{"formula": "pseudomorphic Au on Pd(111)", "xc": "DFT (PBEsol)", "remark": "the same calculation in r2SCAN+rVV10 missed its lab check on wetting", "energy per atom to add ML 1, referenced to strain-free bulk metal (negative if wetting) [eV]": -0.36, "per-atom energy of added monolayer 2 with the unstrained bulk metal as zero [eV]": 0.00, "per-atom energy of added monolayer 3 with the unstrained bulk metal as zero [eV]": 0.08, "change in surface energy on adding the first monolayer, relative to the bulk metal [J/m²]": -0.88, "first-layer binding energy per atom with respect to isolated gas-phase atoms (positive if bound) [eV]": 4.09, "energy per atom to bury the first monolayer beneath the top substrate layer [eV]": 0.27}
{"formula": "aqueous cleavage of the Si-O bond of Si(OH)3-OSi(OH)3 (a cluster model of SiO2) by water (helped by acetic acid)", "case": "microsolvated by 3 extra waters, 1 mol/L etchant, associative route", "xc": "LC-ωPBE-D3(BJ)/SMD//B3LYP-D4", "remark": "this method missed its lab check", "free energy of the pre-reaction complex with respect to the isolated reactants at 25 °C [kJ mol⁻¹]": 4.7, "ΔG‡(TS1) relative to separated reactants (Si–O formation + 2 H transfers, 25 °C) [kJ mol⁻¹]": 71.1, "Gibbs energy change from the separated reactants to the first intermediate (adduct) at 25 °C [kJ mol⁻¹]": 66.4, "ΔG(separated reactants → TS2) at 25 °C with 2 H transfers in TS2 [kJ mol⁻¹]": 81.8, "ΔG of the second intermediate vs. separated reactants (adduct, 25 °C) [kJ mol⁻¹]": 71.1, "relative Gibbs energy of the post-reaction complex (25 °C, separated reactants as zero) [kJ mol⁻¹]": 24.9}